DFT results

[r2SCAN meta-GGA] ReOsB3 in Pnnm: ΔHf = -0.37 eV atom⁻¹
[DFT (PBEsol)] SrPd2As2 in I4/mmm: ΔHf = -0.80 eV atom⁻¹